Calculated properties

ThCuAsO (P4/nmm), Y_{Th}, 1 in every 8 substituted / DFT-PBEsol / substitutional energy 0.4 eV